La₃Co₂Zn₉ in #71 by r2SCAN -> electrons per atom (filled shells, La 5d) 3.0, band centre from the Fermi level (filled shells, La 5d) -2.14 eV, electrons per atom (filled shells, La 4f) 0.2, band centre from the Fermi level (filled shells, La 4f) -1.39 eV, electrons per atom (filled shells, Co 3d) 7.8, band centre from the Fermi level (filled shells, Co 3d) -2.11 eV
LaPdCu₂Ga₂ in #65 by r2SCAN -> electrons per atom (filled shells, La 5d) 2.2, band centre from the Fermi level (filled shells, La 5d) -2.45 eV, electrons per atom (filled shells, La 4f) 0.2, band centre from the Fermi level (filled shells, La 4f) -2.17 eV, electrons per atom (filled shells, Pd 4d) 9.3, band centre from the Fermi level (filled shells, Pd 4d) -3.34 eV
GdNiAl₂ in #63 by r2SCAN -> electrons per atom (filled shells, Gd 5d) 2.2, band centre from the Fermi level (filled shells, Gd 5d) -2.27 eV, electrons per atom (filled shells, Gd 4f) 7.0, band centre from the Fermi level (filled shells, Gd 4f) -5.18 eV, electrons per atom (filled shells, Ni 3d) 8.9, band centre from the Fermi level (filled shells, Ni 3d) -2.22 eV
Nb₇P₄ in #12 by r2SCAN -> electrons per atom (filled shells, Nb 4d) 4.4, band centre from the Fermi level (filled shells, Nb 4d) -2.98 eV, electrons per atom (filled shells, P 3p) 3.5, band centre from the Fermi level (filled shells, P 3p) -4.99 eV
Co₃GeSe₅ in #10 by r2SCAN -> electrons per atom (filled shells, Co 3d) 7.8, band centre from the Fermi level (filled shells, Co 3d) -2.16 eV, electrons per atom (filled shells, Ge 4s) 1.6, band centre from the Fermi level (filled shells, Ge 4s) -8.38 eV, electrons per atom (filled shells, Ge 4p) 2.6, band centre from the Fermi level (filled shells, Ge 4p) -3.39 eV
Ba₂Ac₂Te₅ in #64 by r²SCAN+rVV10 -> electrons per atom (filled shells, Ba 5p) 6.0, band centre from the valence band top (filled shells, Ba 5p) -13.10 eV, electrons per atom (filled shells, Ac 6d) 2.0, electrons per atom (filled shells, Ac 5f) 0.5, band centre from the valence band top (filled shells, Ac 5f) -2.46 eV, electrons per atom (filled shells, Te 5s) 1.7
CsIOF₄ in #62 by r2SCAN -> electrons per atom (filled shells, Cs 5p) 6.0, band centre from the valence band top (filled shells, Cs 5p) -4.58 eV, electrons per atom (filled shells, I 5p) 2.0, band centre from the valence band top (filled shells, I 5p) -4.75 eV, electrons per atom (filled shells, O 2p) 4.9, band centre from the valence band top (filled shells, O 2p) -0.91 eV
MnRh3Al2 in P-3m1 by r2SCAN -> electrons per atom (filled shells, Mn 3d) 5.5, band centre from the Fermi level (filled shells, Mn 3d) -2.78 eV, electrons per atom (filled shells, Rh 4d) 8.5, band centre from the Fermi level (filled shells, Rh 4d) -2.84 eV, electrons per atom (filled shells, Al 3p) 2.1, band centre from the Fermi level (filled shells, Al 3p) -3.96 eV
Ca₂Au₃Al₄Ge₂ in #65 by r2SCAN -> electrons per atom (filled shells, Au 5d) 9.6, band centre from the Fermi level (filled shells, Au 5d) -5.92 eV, electrons per atom (filled shells, Al 3p) 2.4, band centre from the Fermi level (filled shells, Al 3p) -3.69 eV, electrons per atom (filled shells, Ge 4s) 1.5, band centre from the Fermi level (filled shells, Ge 4s) -8.93 eV
LaNiAuSn2 in P4/nmm by r2SCAN -> electrons per atom (filled shells, La 5d) 2.3, band centre from the Fermi level (filled shells, La 5d) -2.40 eV, electrons per atom (filled shells, La 4f) 0.2, band centre from the Fermi level (filled shells, La 4f) -1.68 eV, electrons per atom (filled shells, Ni 3d) 8.9, band centre from the Fermi level (filled shells, Ni 3d) -1.95 eV
CuFeRhO₄ in #91 by r²SCAN+U -> electrons per atom (filled shells, O 2p) 5.1, band centre from the valence band top (filled shells, O 2p) -4.45 eV
ZB GaAs by r2SCAN -> electrons per atom (filled shells, Ga 4s) 1.1, band centre from the valence band top (filled shells, Ga 4s) -6.99 eV, electrons per atom (filled shells, Ga 4p) 1.8, electrons per atom (filled shells, As 4s) 1.4, band centre from the valence band top (filled shells, As 4s) -11.02 eV, electrons per atom (filled shells, As 4p) 3.6
Sc5Ru4Hg in P4/mmm by r2SCAN -> electrons per atom (filled shells, Sc 3d) 1.8, band centre from the Fermi level (filled shells, Sc 3d) -1.85 eV, electrons per atom (filled shells, Ru 4d) 7.6, band centre from the Fermi level (filled shells, Ru 4d) -1.80 eV, electrons per atom (filled shells, Hg 5d) 9.9, band centre from the Fermi level (filled shells, Hg 5d) -7.86 eV
PrNiGa₂ in #65 by r2SCAN -> electrons per atom (filled shells, Pr 5d) 2.2, band centre from the Fermi level (filled shells, Pr 5d) -2.14 eV, electrons per atom (filled shells, Ni 3d) 8.8, band centre from the Fermi level (filled shells, Ni 3d) -1.92 eV, electrons per atom (filled shells, Ga 4s) 1.1, band centre from the Fermi level (filled shells, Ga 4s) -6.49 eV
BaCuSi₂O₆ in #139 by r2SCAN -> electrons per atom (filled shells, Ba 5p) 5.9, band centre from the valence band top (filled shells, Ba 5p) -11.35 eV, electrons per atom (filled shells, Cu 3d) 9.2, band centre from the valence band top (filled shells, Cu 3d) -2.25 eV, electrons per atom (filled shells, Si 3p) 0.9, band centre from the valence band top (filled shells, Si 3p) -5.54 eV
La₆CuTe₅ in #12 by r²SCAN+rVV10 -> electrons per atom (filled shells, La 5d) 2.2, band centre from the Fermi level (filled shells, La 5d) -2.50 eV, electrons per atom (filled shells, La 4f) 0.2, band centre from the Fermi level (filled shells, La 4f) -2.21 eV, electrons per atom (filled shells, Cu 3d) 9.6, band centre from the Fermi level (filled shells, Cu 3d) -3.06 eV
C₉H₂₀N₂O₄ in #4 by r²SCAN+rVV10 -> electrons per atom (filled shells, C 2p) 2.7, band centre from the valence band top (filled shells, C 2p) -4.43 eV, electrons per atom (filled shells, H 1s) 0.6, band centre from the valence band top (filled shells, H 1s) -5.10 eV, electrons per atom (filled shells, O 2p) 4.7, band centre from the valence band top (filled shells, O 2p) -2.35 eV
Y₆AuBi₂ in #189 by r²SCAN+rVV10 -> electrons per atom (filled shells, Bi 6p) 3.8, band centre from the Fermi level (filled shells, Bi 6p) -3.19 eV
TlTaSBr₄ in #5 by r²SCAN+rVV10 -> electrons per atom (filled shells, Br 4p) 5.3, band centre from the valence band top (filled shells, Br 4p) -1.89 eV
C₈H₁₀ClN₃O₂ in #2 by r²SCAN+rVV10 -> electrons per atom (filled shells, C 2p) 2.5, band centre from the valence band top (filled shells, C 2p) -5.28 eV, electrons per atom (filled shells, H 1s) 0.6, band centre from the valence band top (filled shells, H 1s) -6.26 eV, electrons per atom (filled shells, O 2p) 4.7, band centre from the valence band top (filled shells, O 2p) -2.70 eV
CoNi₂Sn₄ in #12 by r2SCAN -> electrons per atom (filled shells, Co 3d) 8.1, band centre from the Fermi level (filled shells, Co 3d) -1.39 eV, electrons per atom (filled shells, Ni 3d) 8.9, band centre from the Fermi level (filled shells, Ni 3d) -1.97 eV, electrons per atom (filled shells, Sn 5s) 1.5, band centre from the Fermi level (filled shells, Sn 5s) -7.44 eV
BaIrSnGe₂ in #107 by r2SCAN -> electrons per atom (filled shells, Ba 5p) 5.9, band centre from the Fermi level (filled shells, Ba 5p) -13.31 eV, electrons per atom (filled shells, Ir 5d) 8.2, band centre from the Fermi level (filled shells, Ir 5d) -2.66 eV, electrons per atom (filled shells, Sn 5s) 1.5, band centre from the Fermi level (filled shells, Sn 5s) -7.26 eV
C₉H₁₃N₃OSSn in #4 by r²SCAN+rVV10 -> electrons per atom (filled shells, S 3p) 3.7, band centre from the valence band top (filled shells, S 3p) -3.65 eV
ScHfZr in I4mm by r2SCAN -> electrons per atom (filled shells, Sc 3d) 1.8, band centre from the Fermi level (filled shells, Sc 3d) -0.98 eV, electrons per atom (filled shells, Hf 5d) 3.1, band centre from the Fermi level (filled shells, Hf 5d) -1.42 eV, electrons per atom (filled shells, Zr 4d) 3.2, band centre from the Fermi level (filled shells, Zr 4d) -1.36 eV
AcRuSiH in #129 by r2SCAN -> electrons per atom (filled shells, Ac 6d) 1.9, band centre from the Fermi level (filled shells, Ac 6d) -3.21 eV, electrons per atom (filled shells, Ac 5f) 0.4, band centre from the Fermi level (filled shells, Ac 5f) -2.85 eV, electrons per atom (filled shells, Ru 4d) 7.5, band centre from the Fermi level (filled shells, Ru 4d) -2.45 eV
CaBiOsO₆ in #163 by r2SCAN -> electrons per atom (filled shells, Bi 6s) 1.6, band centre from the Fermi level (filled shells, Bi 6s) -8.97 eV, electrons per atom (filled shells, Bi 6p) 1.2, band centre from the Fermi level (filled shells, Bi 6p) -5.09 eV, electrons per atom (filled shells, Os 5d) 5.0, band centre from the Fermi level (filled shells, Os 5d) -5.66 eV
Ac₆BiO₁₂ in #148 by r2SCAN -> electrons per atom (filled shells, Bi 6s) 1.1, band centre from the Fermi level (filled shells, Bi 6s) -8.02 eV, electrons per atom (filled shells, Bi 6p) 1.1, band centre from the Fermi level (filled shells, Bi 6p) -3.37 eV, electrons per atom (filled shells, Ac 6d) 1.1, band centre from the Fermi level (filled shells, Ac 6d) -1.72 eV
Ba₃In₃Al₂ in #63 by r2SCAN -> electrons per atom (filled shells, Al 3p) 2.5, band centre from the Fermi level (filled shells, Al 3p) -2.08 eV
Zr₄C₂BiAs in #187 by r2SCAN -> electrons per atom (filled shells, Zr 4d) 2.9, electrons per atom (filled shells, C 2p) 3.3, band centre from the Fermi level (filled shells, C 2p) -3.19 eV, electrons per atom (filled shells, Bi 6s) 1.7, band centre from the Fermi level (filled shells, Bi 6s) -11.65 eV, electrons per atom (filled shells, Bi 6p) 3.4
Sn(SCN)F in #62 by r²SCAN+rVV10 -> electrons per atom (filled shells, Sn 5s) 1.8, band centre from the valence band top (filled shells, Sn 5s) -4.12 eV, electrons per atom (filled shells, Sn 5p) 1.1, band centre from the valence band top (filled shells, Sn 5p) -4.10 eV, electrons per atom (filled shells, C 2p) 2.1, band centre from the valence band top (filled shells, C 2p) -4.64 eV
MnCu₈Zn₆ in #148 by r2SCAN -> electrons per atom (filled shells, Mn 3d) 5.7, band centre from the Fermi level (filled shells, Mn 3d) -3.35 eV, electrons per atom (filled shells, Cu 3d) 9.8, band centre from the Fermi level (filled shells, Cu 3d) -3.10 eV, electrons per atom (filled shells, Zn 3d) 10, band centre from the Fermi level (filled shells, Zn 3d) -7.73 eV
LaNi₄Ga in #65 by r2SCAN -> electrons per atom (filled shells, Ga 4s) 1.2, band centre from the Fermi level (filled shells, Ga 4s) -7.40 eV, electrons per atom (filled shells, Ga 4p) 2.5, band centre from the Fermi level (filled shells, Ga 4p) -3.43 eV